Simulation summary

Within DFT (r2SCAN), amorphous In-Mg-Sn-O (cation ratio In:Mg:Sn = 66:19:15) (remark: a learned potential made the glass) is found to have a static dielectric constant of 14.482. amorphous P/La-doped Al₂O₃ (15 cation % P and 8 cation % La) was studied in DFT (r2SCAN) (remark: a learned potential made the glass), where its static dielectric constant equals 9.071. Within DFT (r2SCAN), amorphous In87Zn13 oxide (remark: a learned potential made the glass) is found to have a static dielectric constant of 15.945. Within DFT (r2SCAN), amorphous Ga61Sn29Ge10 oxide (remark: a learned potential made the glass) is found to have a static dielectric constant of 12.176. amorphous germanium-antimony-tellurium-selenium (26 at.% Ge, 29 at.% Sb, 24 at.% Te and 21 at.% Se) was studied in DFT (r2SCAN) (remark: a learned potential made the glass), where its static dielectric constant equals 31.803. Within DFT (r2SCAN), amorphous HZO (Hf:Zr = 84:16) (remark: a learned potential made the glass) is found to have a static dielectric constant of 19.136. amorphous Al54La46 oxide was studied in DFT (r2SCAN) (remark: a learned potential made the glass), where its static dielectric constant equals 16.118. Within DFT (r2SCAN), amorphous Si21Ge8Te52Se19 (remark: a learned potential made the glass) is found to have a static dielectric constant of 13.731. amorphous Hf-Al-La-O (cation ratio Hf:Al:La = 56:35:9) was studied in DFT (r2SCAN) (remark: a learned potential made the glass), where its static dielectric constant equals 15.840. amorphous Ge40Sb20Se40 was studied in DFT (r2SCAN) (remark: a learned potential made the glass), where its static dielectric constant equals 24.454. amorphous Sb26As23Ge21Te30 was studied in DFT (r2SCAN) (remark: a learned potential made the glass), where its static dielectric constant equals 28.091. Within DFT (r2SCAN), amorphous Si₂₇.₁Sr₁₄.₆O₃₇.₃N₂₁ (remark: a learned potential made the glass) is found to have a static dielectric constant of 9.483.